rhombohedral ZrBi2CaO6 (R3), neutral Ca_i, 30-atom cell, from the pure elements
functional: HSE06
formation enthalpy: -0.35 eV

ZrSSe (P3m1), neutral S vacancy (site 4 of 4), 36-atom cell, from the pure elements
functional: rVV10
formation enthalpy: 3.47 eV

orthorhombic HgBa2Sb2 (Cmc2_1), neutral Hg_Ba (7-fold site), 30-atom cell, from the pure elements
functional: HSE06
remark: doubtful: it includes the strain energy of another functional's geometry
formation enthalpy: 3.04 eV

orthorhombic Ga8P3As3Sb2 (Amm2), neutral V_Ga (next to 4 As), 32-atom cell, from the pure elements
functional: r2SCAN
remark: doubtful
formation enthalpy: 3.40 eV

CuSbSe (Pnma), neutral Sb vacancy, 24-atom cell, from the pure elements
functional: PBEsol
remark: doubtful
formation enthalpy: 1.03 eV

tetragonal Ni3Pd3FeMn (P4mm), neutral Pd_Fe, 32-atom cell, from the pure elements
functional: MACE-MPA-0 (machine-learned potential)
formation enthalpy: 0.51 eV

tetragonal Co12MoNb2Ta (I4mm), neutral Mo_Nb (site 1 of 2), 32-atom cell, from the pure elements
functional: r2SCAN
formation enthalpy: 0.76 eV

triclinic Ga4Cu7Au3 (P-1), neutral V_Ga (next to 4 Au and 6 Cu), 28-atom cell, from the pure elements
functional: r2SCAN+rVV10
remark: doubtful: it includes the strain energy of another functional's geometry
formation enthalpy: 1.18 eV